When monoclinic VOF4 in P21/m (element: O) is calculated with BSE on r2SCAN, the BSE depth of the lowest-energy O K-edge XAS peak below the CBM is 3.6 eV and the linear dichroism in O K-edge XAS is 12.12 Mb. We ran BSE on r2SCAN on TaOI3 in P21/m (element: O) and found that its BSE depth of the lowest-energy O K-edge XAS peak below the CBM is 0.8 eV and its linear dichroism in O K-edge XAS is 5.22 Mb.